DFT results

According to PBEsol (partly with r2SCAN force constants) + T-matrix and Boltzmann transport, Al on C's site in 3C-SiC in F-43m (charge +1, 2 unpaired electrons, no free-carrier scattering, 1e20 defects/cm³) (remark: the same calculation in r2SCAN missed its lab check on dopants that give free carriers; the defect's scattering is probably a little low; leaves out scattering by the defect's spin or reorientation; may not be converged in the phonon mesh; rough, as its electronic state depends on the k-points; sensitive to a small gap between the defect's levels) has a lattice thermal conductivity at 300 K (free paths limited by boundaries to 20 nm) of 25.3 W/(m K), a lattice thermal conductivity at 300 K (free paths limited by boundaries to 100 nm) of 48.6 W/(m K) and a lattice thermal conductivity at 300 K (free paths limited by boundaries to 1000 nm) of 76.2 W/(m K).